{"formula": "Ru(0001)-(2×2) with 0.25 ML of O in hcp sites", "case": "surface Ru atom (bonded to O and 9 Ru, and to F of the adsorbate; 1.1 Å below the adsorbate-free surface's top heavy atom; one of 2 alike) beside reacted hexafluorobutadiene (split into F (on Ru) and C4F5 (on O and Ru)), coverage 0.99 × 10¹⁴ cm⁻²", "xc": "r²SCAN ΔSCF on r²SCAN+rVV10 geometries", "remark": "its lab check passed, but had no case like this; other products may be lower", "binding energy of the Ru 3d5/2 photoemission line (zero at the Fermi level, calibrated using one measured line) [eV]": 280.23, "Ru 3d5/2 CLS relative to the substrate component [eV]": 0.23, "initial-state contribution to the substrate-referenced ruthenium 3d5/2 binding-energy shift [eV]": 0.30, "core-hole screening contribution to the Ru 3d5/2 BE shift relative to the substrate signal [eV]": -0.07}